Computed values

| formula | system | method | remark | uncorrected energy cost of creating a vacancy, taking N2 at 0 K as the reference state [eV] |
|---|---|---|---|---|
| parallel-plate capacitor of wurtzite-type Al0.67Sc0.33N(0001) with both Mo(110) plates grounded | 8 cation planes thick, ordered alloy with zigzag chains of the rarer cation, bcc Mo strained to fit the film, abrupt single-domain model, polarized from bottom to top, with one N vacancy in the outermost layer at the bottom interface, one per 83 Å², neutral cell | PBEsol with a finer k-mesh on r2SCAN+rVV10 geometries | not checked against measurements | 2.20 |
| (0001)-oriented wurtzite AlN between short-circuited (110)-oriented MoSi2 electrodes | 8 cation planes thick, tetragonal MoSi2 strained to fit the film, abrupt single-domain model, polarized from bottom to top, with one N vacancy in the outermost layer at the top interface, one per 75 Å², neutral cell | PBEsol with a finer k-mesh on r2SCAN+rVV10 geometries | not checked against measurements; an electrode reconstructed | 3.24 |
| a shorted capacitor of wurtzite Al0.67Sc0.33N (0001) between Pt(111) electrodes | 8 cation planes thick, ordered alloy with zigzag chains of the rarer cation, fcc Pt strained to fit the film, abrupt single-domain model, polarized from bottom to top, with one N vacancy in the outermost layer at the bottom interface, one per 55 Å², neutral cell | LDA on r2SCAN+rVV10 geometries | not checked against measurements | 1.39 |